Simulation summary

Task: estimate the DD-r2SCAN result for interstitial Co in zinc-blende SiGe [F-43m] (an ordered alloy, net spin 2 μB at charge +1 and 3 μB at charge 0) (remark: such values missed their lab check).
Answer: emission FWHM at 0 K for electron capture in charge state +1 0.05 eV and PL band width W(0 K) for hole capture by the 0 state 0.05 eV

Q: What does DFT (PBEsol) give for TiO2 in the rutile structure with Sn occupying 4 of the Ti sites in 8 formula units (space group Cm, single quasi-random configuration, relaxed stress-free cell, referred to ideal rutile axes with a ≤ b) (remark: the same calculation in PBEsol on the r2SCAN+rVV10 structure missed its lab check)?
A: The a-axis high-frequency permittivity ε∞ is 5.47, the high-frequency dielectric constant along b is 5.47 and the cc component of the high-frequency dielectric tensor ε∞ is 6.42.

Task: estimate the ωB97M-V/C-PCM//B3LYP-D4 result for acid hydrolysis of the Si–N bond in the silicon nitride cluster model Si(NHSiH3)2(NH2)-NHSiH3 by H3O⁺ in aqueous solution (microsolvated by 3 extra waters, 1 mol/L etchant, associative route) (remark: this method missed its lab check; no saddle was found, so a constrained structure stands in for it).
Answer: Gibbs energy of activation Δ‡G for TS1 measured from the isolated reactants (formation of the Si-O bond, 25 °C) 14.1 kJ/mol

Task: estimate the ωB97M-V/C-PCM//B3LYP-D4 result for the aqueous cleavage of the Si-O bond of SiH2(OH)-OSiH3 (a cluster model of hydrogen silsesquioxane) by water (helped by H3PO4) (3 further explicit waters, etchant at 1 mol/L, associative path) (remark: this method missed its lab check; the change with temperature is unreliable).
Answer: log10 of the per-bond transition state theory rate in s⁻¹ at 80 °C in 1 M etchant -1.0 and log10 of the per-bond transition state theory rate in s⁻¹ at 160 °C in 1 M etchant -0.4

Q: What does PBE0-D3(BJ)//ωB97X-D3(BJ) give for the removal of one fluorine atom from an isolated TaF5(CO) molecule to leave TaF4(CO) (remark: not checked against measurements)?
A: The 0 K bond dissociation energy is 5.66 eV.

Q: What does transition-state theory on ωB97M-V//r2SCAN+rVV10 give for the reaction N-H* + AsH3 → N-AsH2* + H2 on amorphous Si3N4, surface groups: 4.3 NH2/nm² + 4.3 NH/nm² (in-plane cell area 1.16 nm², pressure of the gas 10 Pa) (remark: r2SCAN+rVV10 missed its lab check on sticking probabilities; its edge-sharing tetrahedra may be unusually reactive; one patch of a glass that a learned potential made; the saddle covers only part of the step; the slab has a lower form)?
A: The log10(k/s⁻¹) from the adsorbed state at 250 °C is -12.3.

Q: What does HSE06 on r2SCAN geometries give for an O atom (bonded to 2 In, 1 Ga and 1 Zn at 1.94 to 2.24 Å) (the highest in coupling of 3 such) in non-crystalline In–Ga–Zn oxide with [In]:[Ga]:[Zn] = 2:2:1 (no defects, quench #1) (remark: such values missed their lab check; a learned potential made the glass)?
A: The ¹⁷O QCC (C_Q) is 2.88 MHz.

Task: estimate the r2SCAN+rVV10 result for ZrO2 (polar orthorhombic Pca2₁) doped with Sc on 6.25% of the cation sublattice and charge-balanced by vacancies on 1.56% of O sites (at zero stress, single quasirandom Zr30Sc2O63 supercell without domain walls, tensor axes: 1 long axis, 3 along P (P = 0 in fluorite)) (remark: not checked against measurements).
Answer: piezoelectric tensor component d33 -2.2 pm/V, piezoelectric tensor component d31 -1.8 pm/V, piezoelectric tensor component d32 -3.1 pm/V, piezoelectric tensor component d15 -2.5 pm/V, piezoelectric tensor component d24 8.9 pm/V and substrate-clamped piezoelectric response d33,f along c -3.77 pm/V

Task: estimate the r2SCAN meta-GGA result for Si3Ge in the P-4m2 structure with 2.08% substitution of Si by In (7.5×10²⁰ cm⁻³) (ordered alloy, periodic array of neutral dopants, site beside 2 Si and 2 Ge, at the undoped r2SCAN lattice, site symmetry mm2, no spin-orbit coupling) (remark: not checked against measurements; another form is close in energy, and other methods may prefer it).
Answer: doping-induced valence band edge shift (aligned at the host cores) 0.151 eV, Bloch spectral weight of the VB edge 90 %, indium character of the valence band edge 5.3 %, EC(doped) − EC(undoped) with the host cores aligned 0.044 eV, retained spectral weight at the conduction band minimum (CBM) 97 % and percentage contribution of indium to the conduction band minimum (CBM) 1.2 %

Task: estimate the r2SCAN on r2SCAN+rVV10 geometries result for a Br atom (bonded to H, and to Hf of the surface) of intact adsorbed HBr on clean m-HfO2(-111) (at a coverage of 0.76/nm²) (remark: at best metastable, as a reacted form is lower).
Answer: net Bader charge of the bromine atom in the ground state -0.12 e, Bader charge of Br with the core hole (hole charge included) 0.41 e and ΔN_Bader of the adsorbate (core-hole state minus ground state, overestimates charge transfer) 0.15

Task: estimate the rev-vdW-DF2//r2SCAN+rVV10 result for the reaction O-[C3H9Si]* + MoCl5 → O-MoCl4* + [C3H9Si]Cl at a full inhibitor layer of (dimethylamino)trimethylsilane (bound by SiMe3(NMe2) + H* → SiC3H9* + C2H7N; 2.5 per nm²), less one molecule per cell, on non-crystalline RuO2 skin on Ru(0001) carrying 3.8 OH groups per nm² (native oxide of ruthenium, modelled) (in-plane cell area 1.57 nm²) (remark: not checked against measurements; a surface atom is drawn up, over an unknown barrier; an unconfirmed saddle; its electronic state is in doubt; one patch of a glass that a learned potential made; other bonds change too).
Answer: apparent barrier (transition state vs. separated reactants) 0.77 eV and activation energy from the adsorbed state 2.32 eV

Task: estimate the r2SCAN+rVV10 result for the reaction H(g) + H* → H2(g) (abstraction by a radical) at a surface N atom on AlN(000-1):H (H-covered to 0.75 monolayer, 1.00 nm² periodic surface cell).
Answer: Bader charge on the reacting N atom in the transition state -1.86 e

Q: What does PBEsol ΔSCF on r2SCAN+rVV10 geometries give for a C atom (bonded to 2 H, C and S) of intact adsorbed EtSH on clean Ru(0001) surface (at a coverage of 0.99/nm²) (remark: its lab check passed, but had no case like this; at best metastable, as a reacted form is lower)?
A: The C 1s XPS peak position on a Fermi-referenced binding-energy scale calibrated with one measured line is 284.98 eV.

Task: estimate the r2SCAN+rVV10 result for SiH2Cl2(ads) on bare β-phase Ga2O3(010) (coverage 0.73 per nm², reacted: split into SiH2 (on O) and 2 × Cl (on Ga), 2 Si-Cl bonds opened) (remark: not checked against measurements; the surface is metastable, as it has a lower form; other products may be lower).
Answer: reactive adsorption energy relative to the gas-phase molecule (negative = exothermic) -4.04 eV

Q: What does PBEsol ΔSCF on r2SCAN geometries give for interstitial H next to interstitial O in cubic Y2O3 [Ia-3] (charge -1, atom: Y with 1 H at 2.12 Å and 7 O at 2.28 to 2.42 Å, 2.1 Å from the defect) (remark: such values missed their lab check, which had only other elements)?
A: The Y 3d XPS chemical shift vs. the equivalent site in the defect-free crystal is -0.22 eV and the ΔEB(Y 3d) relative to the perfect-crystal Y site average is -0.25 eV.

Task: estimate the DFT (PBEsol) result for polar Pca2₁ ZrO2 with cation-site fractions of 12.5% La and 12.5% Ta (stress-free, Zr24La4Ta4O64 SQS supercell, one configuration) (remark: not checked against measurements; the polar phase is strongly distorted; uncertain, as one strain is very soft).
Answer: Hill-averaged bulk modulus 137 GPa and modulus of rigidity (Hill average) 51 GPa